r2SCAN+rVV10 shifted to the HSE06 gap run on K3TlS3 [C2/m, #12] finished: onset of direct absorption at 1 per μm = 2.91 eV, theoretical onset above band gap = 0.04 eV, onset of direct absorption at 10 per μm = 3.33 eV, direct absorption at 589 nm = 0.00 per μm, efficiency of an ideal solar cell 0.5 μm thick by direct absorption = 5.7 %
r2SCAN shifted to the HSE06 gap run on CaTi2WO8 [C2/m, #12] finished: onset of direct absorption at 1 per μm = 3.72 eV, theoretical onset above band gap = 0.30 eV, onset of direct absorption at 10 per μm = 4.17 eV, direct absorption at 589 nm = 0.00 per μm, efficiency of an ideal solar cell 0.5 μm thick by direct absorption = 0.5 %
r2SCAN shifted to the HSE06 gap run on BaSr3Ti4O12 [I4mm] finished: onset of direct absorption at 1 per μm = 3.81 eV, theoretical onset above band gap = 0.47 eV, onset of direct absorption at 10 per μm = 4.16 eV, direct absorption at 589 nm = 0.00 per μm, efficiency of an ideal solar cell 0.5 μm thick by direct absorption = 0.2 %
r2SCAN shifted to the HSE06 gap run on NaAgF4 [I4/mcm, #140] finished: onset of direct absorption at 1 per μm = 3.80 eV, theoretical onset above band gap = 0.34 eV, onset of direct absorption at 10 per μm = 4.73 eV, direct absorption at 589 nm = 0.00 per μm, efficiency of an ideal solar cell 0.5 μm thick by direct absorption = 0.4 %
r2SCAN shifted to the HSE06 gap run on Ba3SnGe2O8 [P-3m1, #164] finished: onset of direct absorption at 1 per μm = 3.96 eV, theoretical onset above band gap = 0.49 eV, onset of direct absorption at 10 per μm = 3.96 eV, direct absorption at 589 nm = 0.00 per μm, efficiency of an ideal solar cell 0.5 μm thick by direct absorption = 0.0 %
r2SCAN+rVV10 shifted to the HSE06 gap run on CdH3SI3 [Pm, #6] finished: onset of direct absorption at 1 per μm = 3.19 eV, theoretical onset above band gap = 0.06 eV, onset of direct absorption at 10 per μm = 4.37 eV, direct absorption at 589 nm = 0.00 per μm, efficiency of an ideal solar cell 0.5 μm thick by direct absorption = 2.8 %
r2SCAN+rVV10 shifted to the HSE06 gap run on LiMgSeI [R3m, #160] finished: onset of direct absorption at 1 per μm = 4.05 eV, theoretical onset above band gap = 0.03 eV, onset of direct absorption at 10 per μm = 4.86 eV, direct absorption at 589 nm = 0.00 per μm, efficiency of an ideal solar cell 0.5 μm thick by direct absorption = 0.0 %
r2SCAN+U+rVV10 shifted to the HSE06 gap run on Fe3Sb2O4Br4 [Cmce, #64] finished: onset of direct absorption at 1 per μm = 3.15 eV, theoretical onset above band gap = 0.38 eV, onset of direct absorption at 10 per μm = 3.92 eV, direct absorption at 589 nm = 0.00 per μm, efficiency of an ideal solar cell 0.5 μm thick by direct absorption = 4.2 %
r2SCAN shifted to the HSE06 gap run on NaGa(SeO3)2 [Pnma] finished: onset of direct absorption at 1 per μm = 5.45 eV, theoretical onset above band gap = 0.40 eV, onset of direct absorption at 10 per μm = 5.77 eV, direct absorption at 589 nm = 0.00 per μm, efficiency of an ideal solar cell 0.5 μm thick by direct absorption = 0.0 %
r2SCAN+rVV10 shifted to the HSE06 gap run on C3H16As2N2O8 [C2/c] finished: onset of direct absorption at 1 per μm = 6.91 eV, theoretical onset above band gap = 0.42 eV, onset of direct absorption at 10 per μm = 7.23 eV, direct absorption at 589 nm = 0.00 per μm, efficiency of an ideal solar cell 0.5 μm thick by direct absorption = 0.0 %
r2SCAN shifted to the HSE06 gap run on RbSbO(OH)4 [P-1, #2] finished: onset of direct absorption at 1 per μm = 5.78 eV, theoretical onset above band gap = 0.37 eV, onset of direct absorption at 10 per μm = 6.47 eV, direct absorption at 589 nm = 0.00 per μm, efficiency of an ideal solar cell 0.5 μm thick by direct absorption = 0.0 %
r2SCAN+rVV10 shifted to the HSE06 gap run on C18H20O8P2Pb [C2, #5] finished: onset of direct absorption at 1 per μm = 5.17 eV, theoretical onset above band gap = 0.02 eV, onset of direct absorption at 10 per μm = 5.21 eV, direct absorption at 589 nm = 0.00 per μm, efficiency of an ideal solar cell 0.5 μm thick by direct absorption = 0.0 %
r2SCAN+rVV10 shifted to the HSE06 gap run on C6H14Cl2MnN2O4 [P2_1, #4] finished: onset of direct absorption at 1 per μm = 5.19 eV, theoretical onset above band gap = 0.08 eV, onset of direct absorption at 10 per μm = 7.30 eV, direct absorption at 589 nm = 0.00 per μm, efficiency of an ideal solar cell 0.5 μm thick by direct absorption = 0.0 %
r2SCAN shifted to the HSE06 gap run on Ho(CO3)(OH) [P212121] (remark: 4f levels left out) finished: onset of direct absorption at 1 per μm = 7.54 eV, theoretical onset above band gap = 0.22 eV, onset of direct absorption at 10 per μm = 7.92 eV, direct absorption at 589 nm = 0.00 per μm, efficiency of an ideal solar cell 0.5 μm thick by direct absorption = 0.0 %
r2SCAN+rVV10 shifted to the HSE06 gap run on NpCl5 [I4/m] finished: onset of direct absorption at 1 per μm = 2.88 eV, theoretical onset above band gap = 0.03 eV, onset of direct absorption at 10 per μm = 3.58 eV, direct absorption at 589 nm = 0.00 per μm, efficiency of an ideal solar cell 0.5 μm thick by direct absorption = 3.2 %
r2SCAN shifted to the HSE06 gap run on BaCa(CO3)2 [P321] finished: onset of direct absorption at 1 per μm = 7.06 eV, theoretical onset above band gap = 0.96 eV, onset of direct absorption at 10 per μm = 8.26 eV, direct absorption at 589 nm = 0.00 per μm, efficiency of an ideal solar cell 0.5 μm thick by direct absorption = 0.0 %